| Formula | Space group | Case | Method | Total magnetic moment per atom [μB/atom] |
|---|---|---|---|---|
| VMnO$_{3}$ (vanadium manganese oxide) | R32 | - | PBE+U | 1.20 |
| HfVO$_{4}$ (hafnium vanadium oxide) | - | slab model of the (010) surface, ~13 Å thick ({110} of the parent tetragonal lattice), outermost O replaced by Se | hybrid DFT (HSE06) | 0.19 |